Calculated properties

[HSE06 on r²SCAN geometries] amorphous In-Zn mixed oxide with a molar In-to-Zn ratio of 1:2, Zn atom (bonded to 4 O; 1.94 Å from the defect) at an O vacancy holding one H (charge +1; as H on metal; the missing O was bonded to 2 In and 2 Zn; nearest metals Zn at 1.9 Å, In at 2.0 Å, Zn at 2.3 Å, In at 2.4 Å and Zn at 3.3 Å) (remark: such values missed their lab check; a learned potential made the glass): ⁶⁷Zn quadrupolar coupling constant C_Q = 31.4 MHz
[r²SCAN on HSE06 geometries] gallium(III) nitride, Pd substitutional on Ga (Pd_Ga), charge -1, spin 1, about Cs symmetry, nucleus: N with 3 Ga at 1.91 Å and 1 Pd at 2.14 Å, 2.14 Å from the atom with the most spin (remark: in a test radical the isotropic part was over 25% off the all-electron value): a_iso(¹⁴N) = 19.6 MHz, axial part b of the ¹⁴N hyperfine interaction (A∥ = a_iso + 2b) = 5.08 MHz
[r²SCAN] amorphous Ga-Zn mixed oxide with a molar Ga-to-Zn ratio of 1:2, O atom (bonded to 1 Ga and 2 Zn; 2.80 Å from the defect) at interstitial H (charge -1; as a hydroxyl; nearest metals Zn at 2.3 Å, Zn at 2.4 Å, Zn at 2.6 Å, Zn at 2.7 Å and Ga at 3.0 Å) (remark: not checked against measurements; a learned potential made the glass; metals trap two of the electrons, and in HSE06 such forms are almost never as stable as charge +1; includes a lasting rearrangement of the glass; without the cell's charged background, about 0.2 eV higher per unit of positive charge; with the core hole its sign may differ): initial-state oxygen 1s core-electron binding energy minus its mean value in the film without defects = -0.16 eV, initial-state ΔBE(O 1s) vs. the same atom without the defect = 0.25 eV
[r²SCAN] B on C's site with added H near the interface of SiO2 on the polar faces of 4H-SiC, 1.3 Å into the 4H-SiC from interface 1, the Si face, (0001), of 4H-SiC against SiO2 (remark: one site in one model; one charge is only metastable; its depth differs with its charge; the same calculation in HSE06 missed its lab check): ε(+1/0) − E_VBM, 4H-SiC = -0.16 eV
[optB88-vdW//rev-vdW-DF2] the reaction CH3N(CH3)NH* → N(CH3)2* + NH* on Hf/N-terminated HfN(100) (remark: not checked against measurements): ΔE of reaction with adsorbates at infinite separation = -1.19 eV
[r²SCAN] interstitial O near the interface of SiO2 on Si(110), 1.2 Å into the Si from interface 2, bonded to 2 Si at charge 0, bonded to 2 Si at charge -2 (remark: one site in one model; its rebonding leaves an atom further out short of a bond; a charge may be bound only by the small cell; the same calculation in HSE06 missed its lab check): U_eff (q = -1) = -2.58 eV
[r²SCAN+rVV10] amorphous GaF3 (a-GaF3), ligand transfer F* + Sn(acac)2 → acac* + SnF(acac), which hands acac to a top Ga atom (originally bonded to 5 F), simulation cell with a 1.39 nm² cross-section parallel to the surface (remark: one site of one small amorphous model): length of the newly formed O-Ga bond in the product = 1.87 angstrom
[r²SCAN] amorphous Ga-Zn mixed oxide with a molar Ga-to-Zn ratio of 1:1, Ga atom (bonded to 4 O; 3.47 Å from the defect) at an O vacancy holding one H (charge -1; as H on metal; the missing O was bonded to 2 Ga and 1 Zn; nearest metals Ga at 1.2 Å, Ga at 1.7 Å, Zn at 2.7 Å, Ga at 3.5 Å and Zn at 3.6 Å) (remark: not checked against measurements; a learned potential made the glass; metals trap two of the electrons; without the cell's charged background, about 0.2 eV higher per unit of positive charge; with the core hole its sign may differ): initial-state gallium 1s core-electron binding energy minus its mean value in the film without defects = 0.50 eV, initial-state ΔBE(Ga 1s) vs. the same atom without the defect = 0.14 eV